Simulation summary

Within PBEsol, NaCoZr2F11 [C2/m, monoclinic] is found to have a net magnetic moment μ of 0.20 μB/atom.

TlFeSn2O6 [P4mm] was studied in r2SCAN, where its net magnetic moment μ equals 0.00 μB/atom.

Within PBE+U, MnCoNiF6 [P42nm] is found to have a net magnetic moment μ of 0.00 μB/atom.

Within PBE+U, pyrochlore Gd2Sn2O7 is found to have a net magnetic moment μ of 1.27 μB/atom.